{"formula": "gas-phase electron-impact dissociative ionization e + PtCl(CO)2 → Pt(CO)2⁺ + Cl + 2e", "xc": "CCSD(T)//ωB97X-D3(BJ)", "remark": "not checked against measurements", "thermochemical threshold Eth(0 K) [eV]": 11.03}
{"formula": "loss of H⁻ from SiH2(CO) on gas-phase electron attachment to leave neutral SiH(CO)", "xc": "r2SCAN-D4//ωB97X-D3(BJ)", "remark": "not checked against measurements", "thermochemical threshold Eth(0 K) [eV]": 2.16}
{"formula": "dissociative (e,2e) reaction of gas-phase SiH2(NH2) leading to neutral SiH(NH2) and the H⁺ ion", "xc": "PBE0-D3(BJ)//ωB97X-D3(BJ)", "remark": "not checked against measurements", "thermochemical threshold Eth(0 K) [eV]": 15.89}
{"formula": "gas-phase dissociative ionization e⁻ + Mo(C2Me2)(CO)4 → Mo(C2Me2)(CO)3 + CO⁺ + 2 e⁻", "case": "C2Me2: 2-butyne", "xc": "ωB97M-V//ωB97X-D3(BJ)", "remark": "not checked against measurements", "thermochemical threshold Eth(0 K) [eV]": 15.81}
{"formula": "loss of neutral NH3 on electron ionization of gas-phase Au(NH3) to leave Au⁺ and 2 free electrons", "xc": "B2GP-PLYP-D3(BJ)//ωB97X-D3(BJ)", "remark": "not checked against measurements", "thermochemical threshold Eth(0 K) [eV]": 9.75}
{"formula": "dissociative electron attachment to gas-phase CoCl2(NH2) forming NH2⁻ and CoCl2", "xc": "ωB97M-V//ωB97X-D3(BJ)", "remark": "not checked against measurements", "thermochemical threshold Eth(0 K) [eV]": 0.57}
{"formula": "dissociative ionization of gaseous Mg(CF3)2 by electron impact to give Mg(CF3) + CF3⁺ + 2 e⁻", "xc": "B2GP-PLYP-D3(BJ)//ωB97X-D3(BJ)", "remark": "not checked against measurements", "thermochemical threshold Eth(0 K) [eV]": 11.75}
{"formula": "gas-phase ion-pair formation e⁻ + Nb(NtBu)Cl3 → NbCl3⁻ + NtBu⁺ (rearranged) + e⁻", "xc": "r2SCAN-D4//ωB97X-D3(BJ)", "remark": "not checked against measurements; the double hybrid and the other functionals disagree", "thermochemical threshold Eth(0 K) [eV]": 9.46}
{"formula": "gas-phase dissociative electron attachment e⁻ + SnMe2(NMe2) → SnMe(NMe2)⁻ + CH3", "xc": "ωB97M-V//ωB97X-D3(BJ)", "remark": "not checked against measurements", "thermochemical threshold Eth(0 K) [eV]": 0.80}
{"formula": "dissociative (e,2e) reaction of gas-phase GeS2 leading to neutral GeS and the S⁺ ion", "xc": "ωB97M-V//ωB97X-D3(BJ)", "remark": "not checked against measurements", "thermochemical threshold Eth(0 K) [eV]": 13.02}
{"formula": "gas-phase dissociative ionization e⁻ + AlMe(tBu) → Al(tBu)⁺ + CH3 + 2 e⁻", "xc": "ωB97M-V//ωB97X-D3(BJ)", "remark": "not checked against measurements", "thermochemical threshold Eth(0 K) [eV]": 8.72}
{"formula": "gas-phase dissociative electron attachment e⁻ + Ge(allyl)Me3 → Ge(allyl)Me2⁻ + CH3", "xc": "B2GP-PLYP-D3(BJ)//ωB97X-D3(BJ)", "remark": "not checked against measurements", "thermochemical threshold Eth(0 K) [eV]": 1.99}
{"formula": "gas-phase dissociative ionization e⁻ + ZnEt(NH2) → ZnEt⁺ + NH2 + 2 e⁻", "xc": "PBE0-D3(BJ)//ωB97X-D3(BJ)", "remark": "not checked against measurements", "thermochemical threshold Eth(0 K) [eV]": 10.41}
{"formula": "dissociative (e,2e) reaction of gas-phase MoOBr4 leading to neutral MoOBr3 and the Br⁺ ion", "xc": "CCSD(T)//ωB97X-D3(BJ)", "remark": "not checked against measurements; some of this molecule's thresholds have a large triples correction", "thermochemical threshold Eth(0 K) [eV]": 13.00}
{"formula": "the gas-phase dissociative ionization e⁻ + RuH2F → RuHF + H⁺ + 2 e⁻", "xc": "PBE0-D3(BJ)//ωB97X-D3(BJ)", "remark": "not checked against measurements; a species has a lower, rearranged form; a ground state's spin is unsure", "thermochemical threshold Eth(0 K) [eV]": 15.90}
{"formula": "loss of Br⁻ from CuClBr on gas-phase electron attachment to leave neutral CuCl", "xc": "ωB97M-V//ωB97X-D3(BJ)", "remark": "not checked against measurements; the double hybrid and the other functionals disagree", "thermochemical threshold Eth(0 K) [eV]": -1.24}
{"formula": "the gas-phase dissociative ionization e⁻ + ZnCl(Me-amd) → ZnCl⁺ + Me-amd + 2 e⁻", "case": "Me-amd: N,N'-dimethylacetamidinato", "xc": "r2SCAN-D4//ωB97X-D3(BJ)", "remark": "not checked against measurements", "thermochemical threshold Eth(0 K) [eV]": 12.64}
{"formula": "gas-phase electron-impact dissociative ionization e + TaOI2 → TaI2⁺ + O + 2e", "xc": "B2GP-PLYP-D3(BJ)//ωB97X-D3(BJ)", "remark": "not checked against measurements", "thermochemical threshold Eth(0 K) [eV]": 15.54}
{"formula": "dissociative ionization of gaseous ZnCl2(OH2) by electron impact to give ZnCl2 + H2O⁺ + 2 e⁻", "xc": "CCSD(T)//ωB97X-D3(BJ)", "remark": "not checked against measurements", "thermochemical threshold Eth(0 K) [eV]": 13.12}
{"formula": "dissociative electron attachment to gas-phase BCl2(OSiH3) yielding rearranged BCl(OSiH3)⁻ and Cl", "xc": "PBE0-D3(BJ)//ωB97X-D3(BJ)", "remark": "not checked against measurements", "thermochemical threshold Eth(0 K) [eV]": 2.50}
{"formula": "gas-phase dissociative electron attachment e⁻ + SbMe3 → SbMe2 + CH3⁻", "xc": "B2GP-PLYP-D3(BJ)//ωB97X-D3(BJ)", "remark": "not checked against measurements", "thermochemical threshold Eth(0 K) [eV]": 2.49}
{"formula": "gas-phase ion-pair formation e⁻ + InCl(NEt2) → In(NEt2)⁺ + Cl⁻ + e⁻", "xc": "r2SCAN-D4//ωB97X-D3(BJ)", "remark": "not checked against measurements", "thermochemical threshold Eth(0 K) [eV]": 5.73}
{"formula": "the gas-phase dissociative electron attachment e⁻ + SnCl4(OH2) → SnCl4⁻ + H2O", "xc": "PBE0-D3(BJ)//ωB97X-D3(BJ)", "remark": "not checked against measurements", "thermochemical threshold Eth(0 K) [eV]": -2.25}
{"formula": "gas-phase dissociative electron attachment e⁻ + SiH(OEt)2 → SiH(OEt)⁻ + OEt", "xc": "r2SCAN-D4//ωB97X-D3(BJ)", "remark": "not checked against measurements; a structure keeps a stray imaginary mode", "thermochemical threshold Eth(0 K) [eV]": 2.80}